Calculated properties

- VTa5 (space group Cmmm): hybrid DFT (HSE06) (remark: without LO-TO splitting) top zone-centre optical mode 232 cm-1
- MgHgS2 (space group P3m1): DD-RSH-CAM calculated lowest direct bandgap 2.040 eV
- Al2GaScN4 (space group R3m), +1.5% biaxial strain in the (0001) plane: DFT (r2SCAN) calculated lowest direct bandgap 3.057 eV
- AlHf4C2Se (space group P-6m2): PET-OMAD-S (machine-learned potential) formation enthalpy -0.99 eV per atom
- ZnLi3 (space group P4/mmm): DFT (PBEsol) formation enthalpy -0.06 eV per atom
- VPtAl (space group F-43m), on the lattice of TaPtAl: HSE12 calculated lowest direct bandgap 1.451 eV
- Bi3AgS6 (space group P-1), +1.6% uniaxial strain along [010], other dimensions held: optPBE-vdW (remark: without LO-TO splitting) top zone-centre optical mode 296 cm-1
- Mo5V3 (space group Im-3m): DFT (PBEsol) Poisson's ratio (Hill) 0.333, polycrystalline P-wave velocity 6.467 km/s, shear sound speed (polycrystalline) 3.237 km/s, Debye temperature from elastic constants 444.6 K
- K2NaBr3 (space group I4/mmm), on the lattice of NaK2Cl3: HSE06+BSE Eb (lowest direct exciton) 0.758 eV, spectral position of the lowest-energy bright exciton 5.069 eV, refractive index at 589 nm including excitonic effects 1.871
- Zn3AgKSO3 (space group Cm): evGW0@r²SCAN calculated VBM–CBM gap 2.11 eV
- Ru3Ni3Zr4Hf2 (space group I4/mmm): DFT (PBEsol) average DOS within approximately ±0.4 eV of the Fermi level 0.822 states/eV per atom, G_VRH 45.47 GPa, polycrystalline Young's modulus (Hill) 125.6 GPa, Γ-point frequency of the computational cell's topmost phonon branch 212.1 cm-1, Poisson's ratio (Hill) 0.381, polycrystalline P-wave velocity 4.831 km/s
- AgZnVS4 (space group I-4): PET-OMAD-S (machine-learned potential) G_VRH 12.29 GPa, polycrystalline Young's modulus (Hill) 32.46 GPa, elastic constant C11 40.22 GPa, elastic constant C12 18.01 GPa, elastic constant C13 27.07 GPa, elastic constant C33 57.85 GPa
- Cu5Au3 (space group Cmmm): DFT (r2SCAN) unit-cell edge length a 7.475 Å, cell parameter along the b axis 7.721 Å, length of lattice vector c 3.833 Å, mass density 13.64 g/cm3, mean nearest-neighbour distance 2.638 Å, average distance d_avg from Au to the 12 nearest atoms 2.704 Å
- Au3Pt (space group P-6m2): DFT (r2SCAN) formation enthalpy 0.02 eV per atom
- K3RbPd2H4 (space group Amm2): MACE-MPA-0 (machine-learned potential) formation enthalpy -0.27 eV per atom
- Ir2HfSc (space group P4/mmm): SevenNet-l3i5 (machine-learned potential) cell volume per atom 17.5 A^3/atom